First-principles data

Compound, Space group, Case, Theory, Remark, γ_surf [J/m2]
Ni3Al (trinickel aluminide), Pmmn, "(100) slab, 8.1 Å thick film", MACE-MPA-0 (machine-learned potential), -, 2.02
Mg3Y3CuZn2, P-62m, "(10-10) slab, 19.2 Å thick film", HISS, doubtful: it includes the strain energy of another functional's geometry, 1.34
Zr2Nb, P4/nmm, "(100) slab, 8.3 Å thick film", PBEsol, -, 1.94
BaCa2Mg2In2, R-3m, "(11-20) slab, 10.2 Å thick film", r2SCAN, -, 0.72
AgSn2Se3, Immm, "(010) surface, 11.4 Å film", r2SCAN-L, doubtful: it includes the strain energy of another functional's geometry, 0.17
Mn2FePdNi2, P4mm, "(110) slab, 5.8 Å thick film", r2SCAN, -, 1.90
TaRuCoZn, F-43m, "(110) slab, 12.7 Å thick film", r2SCAN, -, 2.68
CaMn2NP, Cmcm, "(100) slab, 7.1 Å thick film", PBEsol, -, 1.96